Computed values

TaVCN in Pmn21, 1 + 1 superlattice / revTPSS (remark: doubtful: it includes the strain energy of another functional's geometry) / formation enthalpy: -0.73 eV/atom
ordered Al0.25In0.25Ga0.5Sb in P222_1, m/n superlattice, m = 2, n = 2 / PET-OMat-S (machine-learned potential) / formation enthalpy: 0.04 eV/atom